First-principles data

| Formula | System | Method | Remark | Energy difference between substitutional Cl and the most stable state of Cl there [eV] | ΔE(Cl_Rh–V_Rh) vs. the lowest-energy Cl configuration there [eV] | Interstitial or interstitialcy Cl defect energy, with the most stable Cl state there as zero [eV] |
|---|---|---|---|---|---|---|
| Cl diffusion along the coincidence interface of Rh(111) with Ti-terminated TiN(111) | matched at 16:13 surface cells, rotated by 13.9°, TiN strained by -0.4% and -0.4% | DFT-r2SCAN | this method missed its lab check; an idealized interface | 0.23 | 0.00 | 1.89 |